{"compound": "monoclinic ZrO2", "system": "Ni-on-Zr substitution, charge +2, spin 1, about C1 symmetry, nucleus: Ni with 6 O at 1.84 to 2.00 Å, part of the defect, 1.92 Å from the atom with the most spin", "method": "DD-PBE0 on HSE06 geometries", "remark": "a lower, rearranged state exists", "spin-up minus spin-down electron count in the atom's Voronoi cell [electrons]": -0.033}